crystal	symmetry	system	functional	remark	result	experimental value
As2 Cu1 Sr1 Zn1	#5	-	r2SCAN	-	ρ_calc 5.931 g/cm3; average nearest-neighbor distance 2.642 Å; lattice constant a 5.720 Å; b 17.09 Å; c-axis lattice parameter 6.910 Å; conventional unit cell angle β 114.3 deg	-
La2STeH2	P-3m1	+3% uniaxial strain along [1-100]	HSE06	-	lattice constant a 4.220 Å; c-axis lattice parameter 8.112 Å; ρ_calc 5.939 g/cm3; average nearest-neighbor distance 2.640 Å; smallest first-neighbour distance of sulfur 3.012 Å; longest S–neighbour distance in the first coordination sphere 3.080 Å	-
C22H12Se4	#2	-	DD-RSH-CAM	-	computed lowest direct band-gap energy E_dir 3.149 eV	-
Ba3 Hf1 O9 Sc2	#164	biaxial ε_∥ = -1%, (0001) plane	SevenNet-0 (machine-learned potential)	-	E(ε) − E(0) 1.905 meV atom⁻¹; average in-plane stress (tensile positive) -2.048 GPa	-
TlSbF6 (thallium(I) hexafluoroantimonate)	#166	initialized in the R-3m phase	r2SCAN	-	bulk modulus K 24 GPa	-
Cd1 Hg3 Te4	#121	-	PBEsol	-	bulk modulus K 42 GPa	-
Ca1 La1 Pt2 Si4	#38	constrained to the CaLaNi2Si4 lattice	N12	-	DOS within ~0.2 eV of E_F 0.340 states/eV per atom	-
KFeAlH6	P312	on the lattice of KOsAlH6	PBEsol+DMFT	-	largest screened d-shell local moment in the paramagnetic phase 0.000 μ_B; highest instantaneous on-site magnetic moment of the d electrons 1.290 μ_B	-
Ba2 Pb1 S3	#164	-	HSE06	-	computed lowest direct band-gap energy E_dir 2.825 eV	-
Al1 Cu1 Ni1	#74	-	HISS	-	DOS within ~0.2 eV of E_F 0.358 states/eV per atom	-
S4 Sn3 Te2	#164	-	r2SCAN+rVV10	-	DOS within ~0.2 eV of E_F 0.248 states/eV per atom	-
Al1 Cr8	#139	[001] axis strained uniaxially by +0.5%	BEEF-vdW	-	DOS within ~0.2 eV of E_F 0.749 states/eV per atom	-
Fe1 Ge1 Mn1 Rh1	#216	biaxial ε_∥ = -2.4%, (111) plane	PBEsol	-	total magnetic moment per atom 1.01 μB/atom	-
Ge1 Nb1 Ru1	#187	-	revTPSS	-	volume 15.1 A^3/atom	-
Ni1 Pt7	#225	spin polarisation off	LDA	-	computed electronic band gap 0.00 eV	-
Ru1 Se1 Te1 Ti6	#174	-	r2SCAN	-	lattice constant a 7.193 Å; c-axis lattice parameter 3.400 Å; ρ_calc 6.484 g/cm3; average nearest-neighbor distance 2.599 Å	-
Bi5 Ca2 In1	#139	-	PET-OMat-S (machine-learned potential)	-	volume 30.7 A^3/atom	-
Cs2 S2 Se1	#36	-	HSE06	-	computed lowest direct band-gap energy E_dir 2.235 eV; directionally averaged hole effective mass (harmonic mean) 3.696 m0	-
Ca1 Ge1 Hg1	#62	-	HSE06	doubtful: it includes the strain energy of another functional's geometry	relative energy vs. the P63/mmc polymorph 0.14 meV atom⁻¹	-
LaMoN3	P21/m	-1% biaxial strain in the (001) plane	CHGNet 0.3.0 (machine-learned potential)	-	volume 17.1 A^3/atom	-
Co5 Cr1 Cu2	#139	-	PBEsol	doubtful	bulk modulus K 208 GPa	-
Ni1 Pd5 Ru6	#71	-	PET-OMat-S (machine-learned potential)	without LO-TO splitting	maximum zone-center phonon frequency (no LO-TO splitting) 216 cm^-1	-
Mo1 N1 Zr2	#71	-	MACE-MPA-0 (machine-learned potential)	-	polycrystalline shear modulus in the Voigt-Reuss-Hill approximation 61.57 GPa; Young's modulus E in the Hill approximation 164.6 GPa; Poisson's ratio (Voigt–Reuss–Hill average) 0.336; v_L (polycrystal) 5.888 km s⁻¹; transverse acoustic velocity v_T in polycrystalline form 2.923 km s⁻¹; Debye characteristic temperature from elastic data 381.0 K	-
C6H6N2O4Se	Cc	-	r2SCAN+D4	-	static dielectric constant 4.0	-
Ag1 Au1 Cs6 Se2	#187	-	HSE06	-	volume 61.1 A^3/atom	-
Co8 Hf1	#139	-	HSE06	doubtful: it includes the strain energy of another functional's geometry	formation enthalpy -0.13 eV/atom	-
Au1 Co4	#87	AFM stacking of FM (001) layers	HSE06	-	computed electronic band gap 0.00 eV	-
C4 Cr1 Mo2 W1	#8	-	PBEsol	-	volume 9.7 A^3/atom	-
Ga4 Mg1 Sr1	#187	-	r2SCAN	-	DOS within ~0.2 eV of E_F 0.242 states/eV per atom; polycrystalline shear modulus in the Voigt-Reuss-Hill approximation 28.60 GPa; Young's modulus E in the Hill approximation 72.36 GPa; C11 105.7 GPa; C12 40.46 GPa; C13 33.44 GPa	-
Ga3AlBSb5	R3m	+1% biaxial strain in the (0001) plane	HSE06	-	volume 27.2 A^3/atom	-
Cr1 Na1 Se2	#164	pressure: 4.5 GPa	LDA	-	maximum local spin moment 3.205 μ_B	Cr1 Na1 Se2 (R-3m) at ambient pressure: ordered moment = 2.3 μB (for Cr, neutron diffraction)
Ca1 La1 Se2	#123	biaxial ε_∥ = -1.5%, (001) plane	r2SCAN	-	lattice constant a 4.201 Å; c-axis lattice parameter 6.067 Å; ρ_calc 5.225 g/cm3; average nearest-neighbor distance 2.971 Å; smallest first-neighbour distance of calcium 2.971 Å; longest Ca–neighbour distance in the first coordination sphere 3.034 Å	-